Computed values

Calculations on the reaction Sc* + 3 F* + 3 CH3OH(g) → Sc vacancy + Sc(OCH3)3(g) + 3 HF(g) at a top Sc atom (originally bonded to 6 F) on ScF3(100) at its sixfold site (1.62 nm² cell) with rev-vdW-DF2//r²SCAN+rVV10 (remark: r2SCAN+rVV10 missed its lab check on which materials etch; includes a rearrangement of the surface; the vacancy's form may be peculiar to r2SCAN+rVV10) yield an overall reaction energy per atom removed of 5.88 eV.